TiCoNi$_{2}$Al$_{4}$ [P4/mmm], Hf$_\text{Ti}$, 1 in every 4 substituted / r2SCAN / density of electronic states g(E) within roughly 0.4 eV on either side of the Fermi level 0.522 states/eV per atom
Pt$_{7}$In [Fm$\bar{3}$m], Sn$_\text{In}$, 1 in every 4 substituted / r2SCAN / density of electronic states g(E) within roughly 0.4 eV on either side of the Fermi level 0.982 states/eV per atom
Pt3Sn4 [R-3m] / BEEF-vdW / density of electronic states g(E) within roughly 0.4 eV on either side of the Fermi level 0.364 states/eV per atom
Co$_{4}$Al$_{13}$ [Pnnm], Hg$_\text{Al}$ (site 8 of 15), 1 in every 78 substituted / PBEsol / density of electronic states g(E) within roughly 0.4 eV on either side of the Fermi level 0.314 states/eV per atom
NiAg5Cu6Sn4 [Pm], neutral Sn vacancy (next to 8 Ag and 4 Cu), 32-atom cell / r2SCAN / density of electronic states g(E) within roughly 0.4 eV on either side of the Fermi level 0.327 states/eV per atom
ZrTi5C6 [P-3m1], neutral Ti vacancy (site 2 of 3), 48-atom cell / HSE06 (remark: doubtful: the cell's symmetry or starting geometry may have kept it from a lower structure) / density of electronic states g(E) within roughly 0.4 eV on either side of the Fermi level 0.182 states/eV per atom
FeIr$_{3}$ [P4/mmm] / SOGGA / density of electronic states g(E) within roughly 0.4 eV on either side of the Fermi level 1.091 states/eV per atom / maximum atom-resolved spin moment 2.277 μB
RbEuS2 [R-3m], Cl substituting for S, 1 in 14 / PBEsol / density of electronic states g(E) within roughly 0.4 eV on either side of the Fermi level 1.478 states/eV per atom / electron spin polarization in an energy window around E$_{F}$ 99.06 % / total spin magnetic moment of the cell 43 μB / maximum atom-resolved spin moment 6.393 μB
Ta$_{2}$Mo$_{3}$S$_{10}$ [Cm] / rev-vdW-DF2 / density of electronic states g(E) within roughly 0.4 eV on either side of the Fermi level 0.356 states/eV per atom
Au$_{9}$Ag$_{2}$Sn [P4/mmm], neutral V$_\text{Ag}$, 24-atom host supercell / r2SCAN+SOC / density of electronic states g(E) within roughly 0.4 eV on either side of the Fermi level 0.350 states/eV per atom
YPtSi [Pnma], neutral Pt$_\text{Si}$, 24-atom host supercell / PBEsol / density of electronic states g(E) within roughly 0.4 eV on either side of the Fermi level 0.480 states/eV per atom
SrMg$_{2}$Rh [Cmcm], Li$_\text{Mg}$, 1 in every 16 substituted / SG4 / density of electronic states g(E) within roughly 0.4 eV on either side of the Fermi level 0.508 states/eV per atom